DFT results

Within rev-vdW-DF2, substitutional N on the Se site in freestanding GaSe monolayer (remark: such values missed their lab check) is found to have a transition level above valence band (+1/0) of -0.14 eV, a transition level below conduction band (+1/0) of 2.01 eV, a transition level relative to the vacuum level (+1/0) of -6.16 eV, a transition level above valence band (0/-1) of 0.90 eV, a transition level below conduction band (0/-1) of 0.97 eV and a transition level relative to the vacuum level (0/-1) of -5.12 eV.

Within r²SCAN+rVV10, polar o-ZrO2 with 3.12% of the cations replaced by Mg and 1.56% of the O sites left vacant as compensation (ε_biax = -3%, (001) film, one Zr31MgO63 SQS, monodomain, axes: 1 long, 3 along P (P = 0 in fluorite)) (remark: functionals disagree widely) is found to have a clamped-ion piezoelectric constant e33 of 0.67 C/m² and an internal-strain part of the piezoelectric constant e33 of -0.95 C/m².

Within LAK on r²SCAN geometries, a Ga atom (neighbours O at 1.78, 1.87 and 1.89 Å; nearest metal Ga at 2.77 Å; 1.82 Å from the defect) with the most spin in its sphere at an O vacancy (charge +1; the missing O was bonded to 2 Ga and 2 Zn; nearest metals Ga at 1.8 Å, Ga at 2.0 Å, Zn at 2.5 Å, Zn at 2.5 Å and Zn at 2.8 Å) in a-Ga-Zn-O (cation ratio Ga:Zn = 2:1) (remark: not checked against measurements; a learned potential made the glass; the isotropic part lacks core polarization; this form is never the stable one in HSE06) is found to have an isotropic ⁶⁹Ga hyperfine coupling of 1112 MHz, a principal ⁶⁹Ga hyperfine value (smallest in size) of 1059 MHz, a principal ⁶⁹Ga hyperfine value (middle in size) of 1062 MHz and a principal ⁶⁹Ga hyperfine value (largest in size) of 1215 MHz.

polar o-HfO2 with 3.12% of the cations replaced by Mg and 1.56% of the O sites left vacant as compensation (fully relaxed Hf31MgO63 supercell, one special quasi-random structure) was studied in HSE06, where its mean static permittivity (at fixed strain) equals 20.6, its static permittivity along the long axis a (at fixed strain) equals 18.2, its static permittivity along b (at fixed strain) equals 21.9 and its static permittivity along the polar axis c (at fixed strain) equals 21.8.

An O atom (bonded to 1 In, 1 Ga and 2 Zn; 3.01 Å from the defect) at an O vacancy holding one H (charge -1; as H on metal; the missing O was bonded to 1 In, 1 Ga and 1 Zn; nearest metals Ga at 1.8 Å, Zn at 2.1 Å, In at 2.6 Å, Zn at 2.7 Å and Zn at 3.3 Å) in glassy InGaZnO4 was studied in HSE06 on r²SCAN geometries (remark: such values missed their lab check; a learned potential made the glass; it may ionize in a larger cell; metals trap two of the electrons, and in HSE06 such forms are almost never as stable as charge +1; includes a lasting rearrangement of the glass), where its quadrupole coupling C_Q of ¹⁷O equals -2.76 MHz.

diffusion of the Si self-interstitial along the coincidence interface of B20 CoSi(001) with Ta-terminated WC-type TaN(0001) (near-coincidence 8:21 cell, rotated through 0°, TaN layer under -0.5% and -1.5% in-plane strain) was studied in RPBE (remark: the same calculation in r2SCAN missed its lab check; an idealized interface; not relaxed in its magnetic state; the defect's lowest form includes an antisite, and might come apart; the interface was relaxed in a higher electronic state), where its segregation energy from the same defect in bulk CoSi (negative if bound) equals -4.13 eV.

The etch reaction LiF(s) + 2 pyridine(g) → LiF(py)2(g) (py = pyridine) of solid LiF (Fm-3m) was studied in RPBE//r²SCAN+rVV10 (remark: only r2SCAN+rVV10 has a lab check's verdict), where its overall reaction energy per atom removed equals 0.90 eV.

the gas-phase protolysis Ir(MeCp)(cod) + HCl → Ir(cod)Cl + MeCpH (MeCpH: 1-methylcyclopentadiene, cod: 1,5-cyclooctadiene) was studied in PW6B95-D3(BJ)//ωB97X-D3(BJ) (remark: the same calculation in ωB97M-V missed its lab check on activation energies; the saddle lies below the separated products), where its activation enthalpy at 298 K (from separated reactants, singlet path) equals 89.7 kJ/mol.

Within rev-vdW-DF2, Si(CH3)2(OC(CF3)(CHC(CF3)(O)))* → Si(CH3)(OC(CF3)(CHC(CF3)(O)))* + CH3* on the Ru(0001) surface (remark: not checked against measurements) is found to have a reaction energy (each species adsorbed separately) of -0.44 eV.

Within HSE06, V_O–H complex near the a-HfO2/a-In3GaZn2O8 interface (distance from interface 2 into the amorphous HfO2: 0.0 Å) (remark: one site in one model; one charge is only metastable; the glass itself may hold the carrier; the passivant doesn't stay bonded at the defect; includes a wider rearrangement of the stack; this method missed its lab check) is found to have a transition level above valence band of amorphous In3GaZn2O8 (+3/+1) of 2.75 eV.

Within r²SCAN+rVV10, the reaction Si-O + H2O → Si-OH + H-O of one molecule with one Si-O bond in amorphous SiOCN with 11 at.% H (Si40O40N18C10H14 model) (in the pre-reaction complex at one 1.68 Å bond selected for its low-energy transition state, attacked Si coordinated to 2 O and 2 C, leaving O to 2 Si at 133° to that bond) (remark: the glass is a bond-switching model) is found to have a distance from the attacked Si to the leaving O of 1.70 Å, a distance from the attacked Si to the molecule's O of 1.98 Å, a distance from the molecule's O to the transferred H of 0.97 Å and a distance from the leaving O to the transferred H of 2.71 Å.

Within r²SCAN+rVV10, the etch step (*Ge)2GeCl2 + Cl(g) → (*Ge)GeCl3 + *Ge• (Cl• breaking the Ge-Ge back bond; once the site has reacted with 1 Cl2) on germanium (100)-(2×1) with a single chlorine on each dimer atom (lateral cell area of 1.28 nm²) (remark: includes the strain of a crowded layer) is found to have a zero-point correction to the activation barrier (from the adsorbed state) of 0.00 eV.

Within rev-vdW-DF2, F substituting for one Si atom at a depth of 3.8 Å in Co/Si-terminated CoSi2(110) (remark: this method missed its lab check on pure metals) is found to have a substitution energy (F taken from gaseous HF minus ½ H2, Si returned to solid Si) of 2.82 eV.

Within PBEsol on rescaled r²SCAN geometries, a freestanding 1.14-nm-thick (100)-oriented thin film of cubic Rh (elemental rhodium) (Fm-3m, #225) (6 atomic layers thick, top surface covered by an ordered oxygen overlayer at 6.9 atoms nm⁻², T = 300 K, current ∥ [011]) (remark: not checked against measurements) is found to have a ballistic conductance per width of 19.3 G₀/nm, a ballistic conductance per cross-sectional area of 1.32 ×10¹⁵ S/m², a ratio to the bulk's ballistic conductance per area of 0.566, a ratio to the bulk's conductivity (at the same constant relaxation time) of 0.360 and a ratio to the clean film's ballistic conductance (along the same crystal direction) of 0.704.

the surface reaction TaH(CH3)3Cl* + H* → Ta(CH3)3Cl* + H2* on the Al-terminated Al3Ta(110) surface was studied in harmonic transition-state theory on r²SCAN+rVV10//rev-vdW-DF2 (remark: the same calculation in rev-vdW-DF2 missed its lab check on barriers; the saddle is only one stage's, and another may be higher; DFT didn't follow the whole path), where its log10 of the forward rate constant in s⁻¹ (200 °C, per site at unit coverages) equals 2.4, its log10 of the forward rate constant in s⁻¹ (300 °C, per site at unit coverages) equals 4.3, its log10 of the forward rate constant in s⁻¹ (400 °C, per site at unit coverages) equals 5.6 and its log10 of the backward rate constant in s⁻¹ (300 °C, per site at unit coverages) equals 1.3.

orthorhombic Au3Rb2 (Immm, #71) (relaxed using the r2SCAN functional, a the shortest axis and c the longest) was studied in HSE06 + Boltzmann transport with a constant mean free path (remark: the same calculation in r2SCAN missed its lab check; so anisotropic that a polycrystal's value can lie far from the mean), where its apparent carrier density from the size of the mean Hall coefficient at 295 K equals 1.53 ×10²² cm⁻³ and its Hall mobility at 295 K per nm of mean free path equals 1.35 cm²/(V s).

Within ωB97M-V without VV10//ωB97X-D3(BJ), gaseous V(O)Me3 (name: trimethyloxovanadium) is found to have a dipole moment of 2.29 D.

polar o-Hf0.5Zr0.5O2 with 9.38% of the cations replaced by Ni and 4.69% of the O sites left vacant as compensation (0 GPa, one Zr15Hf14Ni3O61 quasirandom supercell, spatially uniform +P to −P switching, cross-plane oxygen motion through Pbcm) was studied in r2SCAN (remark: the same calculation in r2SCAN+rVV10 missed its lab check; real films switch at far lower fields), where its intrinsic coercive field from the path's steepest slope (forward) equals 23.3 MV/cm and its intrinsic coercive field from the path's steepest slope (backward) equals 12.1 MV/cm.

Within HSE06, the Mo_Hf defect in monoclinic hafnium(IV) oxide (charge -2, spin 1, about C1 symmetry, nucleus: Mo with 6 O at 2.06 to 2.36 Å, part of the defect and with the most spin) (remark: this charge is never the stable one) is found to have a net spin on the atom (in its Voronoi cell) of 1.794 electrons, a net s spin on the atom (in its PAW sphere) of 0.005 electrons, a net p spin on the atom (in its PAW sphere) of -0.003 electrons, a net d spin on the atom (in its PAW sphere) of 1.575 electrons and a net f spin on the atom (in its PAW sphere) of 0.001 electrons.

Within r2SCAN, interstitial Ti in HfZrO4 (P-1) (an ordered alloy) (remark: the spin is unsure; a lower state may be missing) is found to have a unpaired electrons (charge +4) of 0.0, a unpaired electrons (charge +3) of 1, a unpaired electrons (charge +2) of 0.0, a unpaired electrons (charge +1) of 1, a local moment on the Ti atom (charge +3, in its PAW sphere) of 0.71 μB and a local moment on the Ti atom (charge +1, in its PAW sphere) of 0.64 μB.

Within ωB97M-V//PBE0-D3(BJ), the gas-phase reaction Ga(iPr)Cl2 → GaHCl2 + propene (remark: not checked against measurements) is found to have a reaction enthalpy at 298 K of 108.8 kJ/mol, a Gibbs energy of reaction at 298 K and 1 bar of 61 kJ/mol, a Gibbs energy of reaction at 500 K and 1 bar of 27 kJ/mol and a Gibbs energy of reaction at 700 K and 1 bar of -7 kJ/mol.

Within r²SCAN+rVV10, the reaction Ga* + 3 F* + 3 CH3COOH(g) → Ga vacancy + Ga(CH3COO)3(g) + 3 HF(g) at a top Ga atom (originally bonded to 3 F and 2 O) on fluorinated β-Ga2O3(010), θ(F) = 11.6 nm⁻² (lateral cell area of 1.37 nm²) (remark: this method missed its lab check on which materials etch; the surface is metastable, as it has a lower form) is found to have an overall reaction energy per atom removed of 4.09 eV.

Within HSE06 on r²SCAN geometries, an In atom (bonded to 4 O; 3.06 Å from the defect) at interstitial H (charge -1; as a hydroxyl; nearest metals In at 2.6 Å, In at 2.7 Å, In at 3.0 Å, In at 3.0 Å and In at 3.1 Å) in amorphous 3:1:2 indium-gallium-zinc oxide (remark: such values missed their lab check, which had only other elements; a learned potential made the glass; the structure isn't a minimum in HSE06; it may ionize in a larger cell; metals trap two of the electrons, and in HSE06 such forms are almost never as stable as charge +1; includes a lasting rearrangement of the glass) is found to have a quadrupole coupling C_Q of ¹¹⁵In of -504 MHz.

the reaction HF* → F* + H* on Si-terminated tetragonal MoSi2(112) precovered with 14.5 F per nm² (1.24 nm² cell) was studied in RPBE//rev-vdW-DF2 (remark: the layer has a lower arrangement that the search missed; the surface itself rearranges; the layer rearranges into a higher form than its reference, and a lower one may exist; may include a further rebuilding of the surface), where its energy of the transition state relative to the gas-phase reactant equals 1.24 eV and its energy of the transition state less that on the clean surface, both relative to the gas equals 0.84 eV.

an interstitial N2 molecule in amorphous Ga-Zn oxide (Ga:Zn = 1:1) (at a site beside a void where it rests at charge 0 as an N2 molecule, with N bonded to no metal, and N bonded to no metal, Fermi level at the conduction band minimum, against N2 gas) was studied in r2SCAN (remark: a learned potential made the glass; not checked against measurements; without dispersion; one site in one model), where its formation energy (charge 0) equals 1.03 eV.

A freestanding 0.7-nm-thick (110)-oriented thin film of cubic Ta (elemental tantalum) (Im-3m, #229) (3 atomic layers thick, top surface covered by an ordered nitrogen overlayer at 6.5 atoms nm⁻², T = 300 K, current ∥ [001]) was studied in PBEsol + non-self-consistent spin-orbit coupling on rescaled r²SCAN geometries (remark: not checked against measurements), where its ballistic conductance per width equals 9.49 G₀/nm, its ballistic conductance per cross-sectional area equals 1.06 ×10¹⁵ S/m², its ratio to the bulk's ballistic conductance per area equals 0.567, its ratio to the bulk's conductivity (at the same constant relaxation time) equals 0.426 and its ratio to the clean film's ballistic conductance (along the same crystal direction) equals 0.582.

A Zn atom (neighbours O at 1.90, 1.92 and 1.96 Å; H at 1.89 Å; nearest metal Ga at 2.95 Å; 1.89 Å from the defect) at an O vacancy holding one H (charge 0; as H on metal; the missing O was bonded to 2 In, 1 Ga and 1 Zn; nearest metals In at 1.9 Å, Zn at 2.0 Å, Ga at 2.6 Å, In at 2.6 Å and Zn at 3.0 Å) in amorphous 1:3:6 indium-gallium-zinc oxide was studied in HSE06 on r²SCAN geometries (remark: not checked against measurements; a learned potential made the glass; the isotropic part lacks core polarization; this form is never the stable one in HSE06), where its isotropic ⁶⁷Zn hyperfine coupling equals 8.9 MHz, its principal ⁶⁷Zn hyperfine value (smallest in size) equals 7.9 MHz, its principal ⁶⁷Zn hyperfine value (middle in size) equals 8.3 MHz and its principal ⁶⁷Zn hyperfine value (largest in size) equals 10.5 MHz.

Within ωB97X-D3(BJ), gaseous ZrCp(NMe2)2⁺ (singlet, cation of: (cyclopentadienyl)bis(dimethylamido)zirconium) is found to have a Hirshfeld charge on the Zr atom of 0.77 e, a Hirshfeld charge on the cyclopentadienyl ligand of 0.17 e, a least positive Hirshfeld charge on one dimethylamido ligand of -0.01 e and a most positive Hirshfeld charge on one dimethylamido ligand of 0.07 e.

polar orthorhombic (Pca21) Hf0.5Zr0.5O2 with V on 12.5% of the cation sites and N on 6.25% of the anion sites (zero stress, single Hf14Zr14V4O60N4 SQS, single domain, axis 1 ∥ long axis, axis 3 ∥ P (fluorite reference)) was studied in PBEsol (remark: not checked against measurements), where its elastic constant C44 equals 71 GPa, its elastic constant C55 equals 38 GPa and its elastic constant C66 equals 85 GPa.

Within PBEsol, Al-substituting Zn at the [001] symmetric tilt Σ5 (310) grain boundary in CsCl-type RuAl (one segregated atom for every 0.84 nm² of boundary) (remark: not checked against measurements) is found to have a Rice-Wang change in the work of separation per solute atom (negative if embrittling) (solute at its most stable site on either fracture surface) of -0.06 eV.

The P_Si defect in β-trisilicon tetranitride (P6_3/m, #176) (charge -2, spin 1/2, about C1 symmetry, nucleus: Si with 4 N at 1.72 to 1.74 Å, 5.18 Å from the atom with the most spin) was studied in HSE06 (remark: this charge is never the stable one; the isotropic part lacks core polarization), where its isotropic ²⁹Si hyperfine coupling a equals -4.86 MHz and its axial ²⁹Si hyperfine coupling b (A∥ = a + 2b) equals -0.31 MHz.

Within harmonic transition-state theory on r²SCAN+rVV10//rev-vdW-DF2, CH3NH2(ads) → CH3NH(ads) + H(ads) on Ni-terminated δ-Ni2Si(100) (axes b < a < c) (remark: the same calculation in rev-vdW-DF2 missed its lab check on barriers) is found to have a log10 of the forward rate constant in s⁻¹ (200 °C) of -1.4, a log10 of the forward rate constant in s⁻¹ (300 °C) of 1.0, a log10 of the forward rate constant in s⁻¹ (400 °C) of 2.7, a log10 of the backward rate constant in s⁻¹ (300 °C, per site at unit coverages) of 1.7 and a log10 of the reaction probability per collision from the gas (300 °C) of -2.2.